{"formula": "Ru(0001) surface covered by disordered RuO2 with 3.8 OH/nm² (Ru native-oxide model)", "case": "MoCl5 adsorbed on a full inhibitor layer of (dimethylamino)trimethylsilane (bound by SiMe3(NMe2) + H* → SiC3H9* + C2H7N; 2.5 per nm²), 1.57 nm² cell, gas at 10 Pa", "xc": "transition-state theory on rev-vdW-DF2//r²SCAN+rVV10", "remark": "not checked against measurements; its electronic state is in doubt; one patch of a glass that a learned potential made; with estimated vibrations", "log10 of the equilibrium fractional coverage by the intact molecule at 400 °C, ignoring reactions": -9.3}
{"formula": "clean tungsten (110) surface", "case": "reaction [C4H7O]* + Hf(OtBu)4 → OtBu* + [C4H7O]Hf(OtBu)3* (Hf(OtBu)4 = tetrakis(tert-butoxo)hafnium) at a full inhibitor layer of butanal (bound by butanal → C4H7O* + ½ H2; 4.0 per nm²), less one molecule per cell,, 1.48 nm² cell, gas at 10 Pa", "xc": "transition-state theory on optB88-vdW//r²SCAN+rVV10", "remark": "not checked against measurements; from a constrained structure, not a true saddle; the final products' energy is unknown; with estimated vibrations", "log10 of the net rate per site in s⁻¹ at 150 °C, ignoring competing reactions": -26.8, "log10 of the net rate per site in s⁻¹ at 250 °C, ignoring competing reactions": -23.0, "log10 of the net rate per site in s⁻¹ at 350 °C, ignoring competing reactions": -20.5}
{"formula": "nickel monosilicide", "sg": "Pnma", "case": "Na_i diffusion, axes b < a < c", "xc": "RPBE on r²SCAN geometries", "remark": "not checked against measurements", "migration barrier Em (∥ [010]) [eV]": 1.79, "activation energy for migration in three dimensions [eV]": 1.84, "E_sol of Na at the highest saddle point (μ_Na = E_bulk) [eV]": 5.71, "E_int − E_min, with E_int for the true interstitial and E_min for the lowest-energy form, on a host site [eV]": 0.52, "direct interstitial hopping barrier (no intermediate substitutional configuration) [eV]": 1.51}
{"formula": "gas-phase dissociation MoO(acac)2⁺ → MoO(acac)⁺ + acac", "case": "acac: acetylacetonato", "xc": "ωB97M-V//ωB97X-D3(BJ)", "remark": "not checked against measurements; far from the other functionals", "dissociation energy at 0 K [eV]": 5.20}